Computed values

Q: What does r²SCAN+rVV10 give for non-crystalline Si67N33 (2.327 g/cm3) (remark: a learned potential made the glass)?
A: The harmonic heat capacity at 100 K is 0.238 J g⁻¹ K⁻¹, the harmonic heat capacity at 150 K is 0.407 J g⁻¹ K⁻¹, the harmonic heat capacity at 200 K is 0.544 J g⁻¹ K⁻¹, the harmonic heat capacity at 250 K is 0.650 J g⁻¹ K⁻¹, the harmonic heat capacity at 300 K is 0.731 J g⁻¹ K⁻¹ and the harmonic heat capacity at 400 K is 0.841 J g⁻¹ K⁻¹.

Q: What does r²SCAN+rVV10 give for non-crystalline 86.4SiO2–13.6Ga2O3 (mol%) (remark: a learned potential made the glass)?
A: The harmonic heat capacity at 500 K is 0.845 J g⁻¹ K⁻¹ and the harmonic heat capacity at 600 K is 0.897 J g⁻¹ K⁻¹.

Task: estimate the r²SCAN+rVV10 result for amorphous In57Al30Zr13 oxide (remark: a learned potential made the glass).
Answer: harmonic heat capacity at 500 K 0.515 J g⁻¹ K⁻¹ and harmonic heat capacity at 600 K 0.533 J g⁻¹ K⁻¹

Task: estimate the r²SCAN+rVV10 result for non-crystalline Ge47As8Se45 (remark: a learned potential made the glass).
Answer: harmonic heat capacity at 500 K 0.323 J g⁻¹ K⁻¹ and harmonic heat capacity at 600 K 0.325 J g⁻¹ K⁻¹

Q: What does r²SCAN+rVV10 give for amorphous Zr70La30 oxide (remark: a learned potential made the glass)?
A: The harmonic heat capacity at 500 K is 0.478 J g⁻¹ K⁻¹ and the harmonic heat capacity at 600 K is 0.492 J g⁻¹ K⁻¹.

Q: What does DFT (r2SCAN) give for amorphous Co66B23P11 (remark: a learned potential made the glass)?
A: The harmonic heat capacity at 500 K is 0.518 J g⁻¹ K⁻¹ and the harmonic heat capacity at 600 K is 0.529 J g⁻¹ K⁻¹.

Q: What does r²SCAN+rVV10 give for amorphous As27Sb23Se50 (remark: a learned potential made the glass)?
A: The harmonic heat capacity at 100 K is 0.209 J g⁻¹ K⁻¹, the harmonic heat capacity at 150 K is 0.244 J g⁻¹ K⁻¹, the harmonic heat capacity at 200 K is 0.260 J g⁻¹ K⁻¹, the harmonic heat capacity at 250 K is 0.268 J g⁻¹ K⁻¹, the harmonic heat capacity at 300 K is 0.273 J g⁻¹ K⁻¹ and the harmonic heat capacity at 400 K is 0.278 J g⁻¹ K⁻¹.

Task: estimate the r²SCAN+rVV10 result for non-crystalline 59.5ZnO–32.4SnO2–8.1Ga2O3 (mol%) (remark: a learned potential made the glass).
Answer: harmonic heat capacity at 100 K 0.199 J g⁻¹ K⁻¹, harmonic heat capacity at 150 K 0.288 J g⁻¹ K⁻¹, harmonic heat capacity at 200 K 0.356 J g⁻¹ K⁻¹, harmonic heat capacity at 250 K 0.406 J g⁻¹ K⁻¹, harmonic heat capacity at 300 K 0.443 J g⁻¹ K⁻¹ and harmonic heat capacity at 400 K 0.488 J g⁻¹ K⁻¹

Task: estimate the r²SCAN+rVV10 result for non-crystalline 71SiO2–15.5B2O3–13.5P2O5 (mol%) (remark: a learned potential made the glass; the cells have voids).
Answer: harmonic heat capacity at 500 K 1.00 J g⁻¹ K⁻¹ and harmonic heat capacity at 600 K 1.08 J g⁻¹ K⁻¹

Q: What does r²SCAN+rVV10 give for amorphous Si72B11Al10La7 oxynitride with 38% N (remark: a learned potential made the glass)?
A: The harmonic heat capacity at 500 K is 0.868 J g⁻¹ K⁻¹ and the harmonic heat capacity at 600 K is 0.928 J g⁻¹ K⁻¹.

Task: estimate the r²SCAN+rVV10 result for non-crystalline 52.1ZrO2–43.8TiO2–4.2La2O3 (mol%) (remark: a learned potential made the glass).
Answer: harmonic heat capacity at 500 K 0.607 J g⁻¹ K⁻¹ and harmonic heat capacity at 600 K 0.628 J g⁻¹ K⁻¹

Q: What does DFT (r2SCAN) give for a-Co55Fe24B21 (remark: a learned potential made the glass)?
A: The harmonic heat capacity at 500 K is 0.488 J g⁻¹ K⁻¹ and the harmonic heat capacity at 600 K is 0.497 J g⁻¹ K⁻¹.

Task: estimate the r²SCAN+rVV10 result for non-crystalline Ge25Sb9Se61Te5 (remark: a learned potential made the glass).
Answer: harmonic heat capacity at 500 K 0.292 J g⁻¹ K⁻¹ and harmonic heat capacity at 600 K 0.294 J g⁻¹ K⁻¹

Q: What does r²SCAN+rVV10 give for non-crystalline 60.1SnO2-23.1In2O3-16.8Ga2O3 (mol%) (remark: a learned potential made the glass)?
A: The harmonic heat capacity at 500 K is 0.456 J g⁻¹ K⁻¹ and the harmonic heat capacity at 600 K is 0.470 J g⁻¹ K⁻¹.

Task: estimate the r²SCAN+rVV10 result for non-crystalline Si65H22N7C6 (2.010 g/cm3) (remark: a learned potential made the glass; the alloy has partly unmixed).
Answer: harmonic heat capacity at 100 K 0.320 J g⁻¹ K⁻¹, harmonic heat capacity at 150 K 0.497 J g⁻¹ K⁻¹, harmonic heat capacity at 200 K 0.635 J g⁻¹ K⁻¹, harmonic heat capacity at 250 K 0.737 J g⁻¹ K⁻¹, harmonic heat capacity at 300 K 0.814 J g⁻¹ K⁻¹ and harmonic heat capacity at 400 K 0.918 J g⁻¹ K⁻¹

Task: estimate the r²SCAN+rVV10 result for non-crystalline Ga10Ge30Se60 (remark: a learned potential made the glass).
Answer: harmonic heat capacity at 500 K 0.321 J g⁻¹ K⁻¹ and harmonic heat capacity at 600 K 0.323 J g⁻¹ K⁻¹

Task: estimate the r²SCAN+rVV10 result for amorphous Hf55Zr29Si16 oxide (remark: a learned potential made the glass).
Answer: harmonic heat capacity at 100 K 0.136 J g⁻¹ K⁻¹, harmonic heat capacity at 150 K 0.208 J g⁻¹ K⁻¹, harmonic heat capacity at 200 K 0.264 J g⁻¹ K⁻¹, harmonic heat capacity at 250 K 0.307 J g⁻¹ K⁻¹, harmonic heat capacity at 300 K 0.339 J g⁻¹ K⁻¹ and harmonic heat capacity at 400 K 0.382 J g⁻¹ K⁻¹

Task: estimate the DFT (r2SCAN) result for a-Fe55B35Ta10 (remark: a learned potential made the glass).
Answer: harmonic heat capacity at 500 K 0.432 J g⁻¹ K⁻¹ and harmonic heat capacity at 600 K 0.443 J g⁻¹ K⁻¹

Task: estimate the r²SCAN+rVV10 result for amorphous Si29S71 (remark: a learned potential made the glass).
Answer: harmonic heat capacity at 500 K 0.745 J g⁻¹ K⁻¹ and harmonic heat capacity at 600 K 0.762 J g⁻¹ K⁻¹

Task: estimate the DFT (r2SCAN) result for amorphous Zr62Si26Ti12 (remark: a learned potential made the glass).
Answer: harmonic heat capacity at 500 K 0.348 J g⁻¹ K⁻¹ and harmonic heat capacity at 600 K 0.351 J g⁻¹ K⁻¹

Task: estimate the r²SCAN+rVV10 result for non-crystalline 42.9Al2O3–37.1ZrO2–20MgO (mol%) (remark: a learned potential made the glass).
Answer: harmonic heat capacity at 100 K 0.204 J g⁻¹ K⁻¹, harmonic heat capacity at 150 K 0.348 J g⁻¹ K⁻¹, harmonic heat capacity at 200 K 0.471 J g⁻¹ K⁻¹, harmonic heat capacity at 250 K 0.568 J g⁻¹ K⁻¹, harmonic heat capacity at 300 K 0.643 J g⁻¹ K⁻¹ and harmonic heat capacity at 400 K 0.742 J g⁻¹ K⁻¹

Q: What does r²SCAN+rVV10 give for amorphous Ge26Si5Se69 (remark: a learned potential made the glass)?
A: The harmonic heat capacity at 500 K is 0.325 J g⁻¹ K⁻¹ and the harmonic heat capacity at 600 K is 0.328 J g⁻¹ K⁻¹.

Q: What does r²SCAN+rVV10 give for non-crystalline 45BaO–55TeO2 (mol%) (remark: a learned potential made the glass)?
A: The harmonic heat capacity at 100 K is 0.198 J g⁻¹ K⁻¹, the harmonic heat capacity at 150 K is 0.250 J g⁻¹ K⁻¹, the harmonic heat capacity at 200 K is 0.286 J g⁻¹ K⁻¹, the harmonic heat capacity at 250 K is 0.313 J g⁻¹ K⁻¹, the harmonic heat capacity at 300 K is 0.332 J g⁻¹ K⁻¹ and the harmonic heat capacity at 400 K is 0.358 J g⁻¹ K⁻¹.

Q: What does r²SCAN+rVV10 give for amorphous As47Te53 (remark: a learned potential made the glass)?
A: The harmonic heat capacity at 100 K is 0.187 J g⁻¹ K⁻¹, the harmonic heat capacity at 150 K is 0.213 J g⁻¹ K⁻¹, the harmonic heat capacity at 200 K is 0.225 J g⁻¹ K⁻¹, the harmonic heat capacity at 250 K is 0.231 J g⁻¹ K⁻¹, the harmonic heat capacity at 300 K is 0.234 J g⁻¹ K⁻¹ and the harmonic heat capacity at 400 K is 0.238 J g⁻¹ K⁻¹.